Calculated properties

| Crystal | Symmetry | Case | Functional | Remark | Result | measured |
|---|---|---|---|---|---|---|
| ordered CaCl1.5Br0.5(11-20) | P-6m2 | 11.8 Å thick | PBE+D3(BJ) | doubtful: it includes the strain energy of another functional's geometry | specific surface energy 0.22 J/m² | - |
| manganese phosphorus triselenide | C2/m | free-standing 2D crystal, thickness 1 layer | PET-OMat-S (machine-learned potential) | doubtful: it includes the strain energy of another functional's geometry | formation enthalpy -0.27 eV atom⁻¹ | - |
| ordered Si0.5Ge0.25Sn0.25 | P3m1 | Ga_Si center (next to 3 Si and 1 Sn), 5.56% Ga doping | PBEsol | - | DOS near EF (about ±0.4 eV) 0.112 states/eV per atom | - |
| ordered W0.5Mo0.5Si2 | P2 | Ge_Si center (site 4 of 8), 1-in-24 replacement | rev-vdW-DF2 | doubtful: it includes the strain energy of another functional's geometry | substitution energy E_sub 0.83 eV | - |
| MoTiS4 | P-6m2 | Bi_S center (next to 3 Ti), 1-in-16 replacement | LDA | doubtful: it includes the strain energy of another functional's geometry | substitution energy E_sub 1.86 eV | - |
| ordered Si0.5Ge0.5O2(100) | P-42_1m | 4.4 Å thick | PBE | - | E_vac − E_CBM 4.19 eV | - |
| TiSTe | P3m1 | free-standing 2D crystal, thickness 1 layer | LDA | doubtful | vacuum work function 4.93 eV | - |
| Cu3Ni(110) | Pmmm | 6.2 Å thick | PBE | - | ⟨dNN⟩ 2.501 Å; slab thickness between the outermost nuclei 4.202 Å; shortest interatomic distance d_min 2.460 Å | - |
| Ge3Si3N8 | Imm2 | Al substituting for Ge (6-fold site), 1 in 6 | r²SCAN | - | a-axis lattice constant 5.651 Å; b lattice parameter 5.600 Å; unit-cell parameter c 7.990 Å; average distance from the dopant site to its 6 nearest neighbors 1.966 Å; lattice volume change on a per-atom basis -0.477 % | - |
| ScBC | P63/mmc | (11-20) surface, 5.8 Å film | PBEsol | - | DOS near EF (about ±0.2 eV) 0.414 states/eV per atom | - |
| vacancy-ordered double perovskite WRb2Cl6 | Fm-3m | - | PET-MAD-S 1.6 (machine-learned potential) | - | formation enthalpy -1.60 eV atom⁻¹ | formation enthalpy -1429 kJ/mol (single crystal, 298 K) |
| B20 CoSi | P213 | - | PBE | - | a-axis lattice constant 4.429 Å; crystal density 6.652 g/cc; ⟨dNN⟩ 2.316 Å; shortest interatomic distance d_min 2.316 Å | a = 4.447 Å (FeSi type (B20), X-ray diffraction), density 6.56 g/cm³ (300 K) |